DFT results

MS0 predicts that double perovskite Ba2DySbO6 has a formation enthalpy of -2.8 eV/atom.

When Al2S3 (P61) is measured, the formation enthalpy is -172.9 kcal/mol (298 K, combustion microbomb calorimetry). PET-OMat-S+D3(BJ) (machine-learned potential) gives Al2S3 in Cmc2_1, No. 36 a formation enthalpy of -1.2 eV/atom.

r²SCAN predicts that Al8N4AsP3 in Cm, No. 8 has a formation enthalpy of -0.9 eV/atom.

HSE06 gives Ga6P5Sb in Cm, No. 8 a formation enthalpy of -0.3 eV/atom.

MACE-MPA-0 (machine-learned potential) gives Hf4CoP in P4/mcc, No. 124 a formation enthalpy of -0.6 eV/atom.

PET-OMAD-S (machine-learned potential) predicts that Au4Ag2Li3 in C2/m, No. 12 has a formation enthalpy of -0.3 eV/atom.

SG4 predicts that Rh3Cu7 in C2/m, No. 12 (remark: doubtful: it includes the strain energy of another functional's geometry) has a formation enthalpy of 0.1 eV/atom.

MACE-MPA-0+D3(BJ) (machine-learned potential) predicts that ordered Hf0.25Zr0.75Cl2 in Cm, No. 8 has a formation enthalpy of -1.8 eV/atom.